crystal	space group	system	functional	lattice strain Δd/d0 of the (0001) planes [%]
Cd2Mg6S5Te3	P3m1, trigonal	biaxially strained by +0.5% in the (0001) plane	HSE06	-0.392